DFT results

According to DFT-r2SCAN, Li8Se3O (Pm-3m) has an electron effective mass of 0.43 m_e.
According to MS2, Ga3Al3As2Sb4 (Cm) ((100)-plane biaxial strain: -2.4%) has an electron effective mass of 0.14 m_e.
At the optB86b-vdW level, InBNP (P-6m2) shows an electron effective mass of 0.25 m_e.
According to DFT-r2SCAN, NaLiNb2O6 (R3) has an electron effective mass of 1.37 m_e.
According to PBE+D3(BJ), Sb2S3 (C2/m) has an electron effective mass of 0.23 m_e.
At the vdW-DF-cx level, LaYAl2O6 (P4/mmm) (+1.5% shear deformation between [110] and [001]) shows an electron effective mass of 0.50 m_e.
According to DFT-PBE, ordered Si0.5Ge0.5S2 (P21) has an electron effective mass of 1.27 m_e.
According to DFT-PBEsol, BaSrTi2O6 (I4mm) (under uniaxial strain of +2% in the [100] direction, other dimensions fixed) has an electron effective mass of 0.58 m_e.
At the DFT-PBEsol level, ZnSiN2 (R3m) shows an electron effective mass of 0.22 m_e.
According to DFT-r2SCAN, BaSrZr2O6 (I-42m) has an electron effective mass of 0.70 m_e.
According to DFT (LDA), ScSiGeNbO8 (I-4m2) has an electron effective mass of 2.10 m_e.
At the DFT-PBEsol level, Na2Mn2AsSb (P4mm) (under uniaxial strain of +2.4% in the [110] direction, other dimensions fixed) (remark: doubtful: the gap is so narrow that the bands may be inverted) shows an electron effective mass of 2.04 m_e.
According to DFT-PBE, YScTi2O7 (C2) (remark: doubtful) has an electron effective mass of 3.66 m_e.
According to rev-vdW-DF2, cotunnite-type SnCl2 ((100)-plane biaxial strain: +3%) (remark: doubtful) has an electron effective mass of 1.19 m_e.
According to DFT (LDA), delafossite AuAlO2 (R-3m) has an electron effective mass of 0.61 m_e.
According to r2SCAN+D3(BJ), In8TeSSe6 (Cm) (+1.6% biaxial strain in the (100) plane) has an electron effective mass of 0.11 m_e.
According to DFT-PBE, YBaPI2 (P-6m2) (at 6 GPa) has an electron effective mass of 1.26 m_e.
At the DFT (LDA) level, Hg2ZnTe3 (C2) shows an electron effective mass of 0.22 m_e.
At the DFT-PBEsol level, Al2CS (R3m) ((0001)-plane biaxial strain: -2.4%) shows an electron effective mass of 0.30 m_e.
At the GFN1-xTB (tight binding) level, W2Mo2Se7Te (P3m1) shows an electron effective mass of 0.84 m_e.
According to PBE+D3(BJ), ordered In0.5Ga0.5S (P-6m2) ((0001)-plane biaxial strain: +2%) has an electron effective mass of 0.14 m_e.
At the DFT (LDA) level, PbCd4Se5 (Imm2) (remark: doubtful) shows an electron effective mass of 0.59 m_e.
At the DFT-PBEsol level, a 2D form of ordered MoS1.5Te0.5 (biaxial in-plane strain ε = +3%) shows an electron effective mass of 0.43 m_e.
According to DFT-PBEsol, Pb3Ti2SnO9 (P4/mmm) (under an applied pressure of 12 GPa) has an electron effective mass of 0.65 m_e.